Computed values

formula, space group, case, theory, remark, "energy of dissociatively adsorbed H2S with adjacent fragments, using the r²SCAN functional [eV]"
Co-Pt compound Co4Pt, I4/m, (121) surface plane, DFT (r2SCAN), "on (121), next to Co", -1.85
Y-Ni-Zn compound YNi9Zn2, P4/mbm, (001) surface plane, DFT (r2SCAN), "on the Ni side of (001), next to Ni", -1.73
ScMg5Pd6, P2/m, (001) surface, DFT (r2SCAN), "on (001), S next to Mg and Pd, H to Pd", -1.31
L12 YPd3, Pm-3m, (111) surface, DFT (r2SCAN), "on (111), S next to Pd and Y, H to Pd", -1.80
Ba-Pd-Zn compound BaPd2Zn2, Fddd, (111) surface plane, DFT (r2SCAN), "on (111), S next to Ba and Pd, H to Pd", -1.67
Y-Pd-Ga compound YPd2Ga, Pnma, (101) surface plane, DFT (r2SCAN), "on (101), next to Pd and Y", -2.30
W-Ni-Pt compound W2Ni3Pt4, C2/m, (310) surface plane, DFT (r2SCAN), "on (310), next to Ni, Pt and W", -3.78
TmPdGa5, P4/mmm, (112) surface, DFT (r2SCAN), "on (112), nearest to Ga", -1.19
Sc-Ni-Ru compound Sc4Ni3Ru, P4/mmm, (104) surface plane, DFT (r2SCAN), "on (104), S next to Ru and Sc, H to Ni and Sc", -3.09
Ce-Pd-Ga compound Ce2PdGa7, P4mm, (112) surface plane, DFT (r2SCAN), "on the PdGa side of (112), S next to Ce and Pd, H to Ce, Ga and Pd", -1.64
Sr-Pd-Ga compound SrPd2Ga3, P6/mmm, (10-10) surface plane, DFT (r2SCAN), "on the SrGa side of (10−10), S next to Sr, H to Ga and Sr", -1.82
platinum gallium silicide (Pt2GaSi2), P6_3/mmc, (10-10) surface plane, DFT (r2SCAN), "on (10−10), next to Si", -1.59
Ce-Ni-Ru compound Ce2NiRu, P2_1/c, (100) surface plane, DFT (r2SCAN), "on (100), S next to Ce, H to Ce and Ni", -2.47
Zr-Pt compound Zr7Pt3, P6_3mc, (10-10) surface plane, DFT (r2SCAN), "on (10−10), next to Zr", -3.46
alpha-MgPd3, I4/mmm, (114) surface, DFT (r2SCAN), "on (114), S next to Mg and Pd, H to Pd", -1.68